Computed values

Calculations on Zr3Pt2Si4 (C2/m) with revTPSS yield a density of states within about 0.2 eV of the Fermi level of 0.293 states/eV per atom.

With HSE06, we obtain for rhombohedral BaNiF₆ (barium hexafluoronickelate(IV)) (#166) a volume of 13.7 Å³/atom.

With PBEsol, we obtain for keatite (silicon(IV) oxide) (+1.2% shear, axes [001] and [110]) an energy relative to the unstrained cell of 0.168 meV/atom and a shear stress of 0.271 GPa.

Calculations on tetragonal Fe₂P (diiron phosphide) (#140) with MACE-MPA-0 (machine-learned potential) yield a formation energy of -0.24 eV/atom. Experiment gives Fe2P (P-62m) a formation enthalpy of -0.556 eV/atom (298 K).

With r2SCAN, we obtain for orthorhombic SrMgZnSb₂ (strontium magnesium zinc antimonide) (#36) a volume of 27.5 Å³/atom.

Calculations on monoclinic Sr₂MgO₂I₂ (#12) (+2% isotropic strain within the (001) plane) with DD-r2SCANH (remark: doubtful: the step to a band edge, which was taken from another method's bands, may not hold here) yield a computed band gap of 5.55 eV.

Calculations on hexagonal intermetallic Co₃Ni (#187) (+1% isotropic strain within the (0001) plane) with r2SCAN-L yield a magnetic moment of 1.43 μB/atom.

Calculations on trigonal HfSn₄S₄Se₆ (#156) (+2% isotropic strain within the (0001) plane) with SevenNet-0+D3(BJ) (machine-learned potential) yield an energy relative to the unstrained cell of 5.917 meV/atom and a mean in-plane stress, positive in tension of 2.091 GPa.